Simulation summary

ScSb3Se4Te2 (Pm, no. 6) by rev-vdW-DF2 (remark: doubtful) => average electron effective mass 0.16 m_e
BaSrZr2O6 (Imm2) by MS2 => average electron effective mass 0.64 m_e
Sr2Sc2O5 (P4/mmm, no. 123) by DFT (PBEsol) => average electron effective mass 0.74 m_e
Ca2Ge3O8 (C2/m, no. 12) by r2SCAN meta-GGA => average electron effective mass 0.39 m_e
CaTa2O6 (C2/m, no. 12) by r2SCAN meta-GGA => average electron effective mass 1.22 m_e
Cd4Zn2SSe5 (P3m1, no. 156) by r2SCAN meta-GGA => average electron effective mass 0.12 m_e
BePbS2 (Pmc2_1, no. 26) by PBEsol+U => average electron effective mass 0.53 m_e
LuTiSbO6 (P312, no. 149) by vdW-DF2 => average electron effective mass 0.70 m_e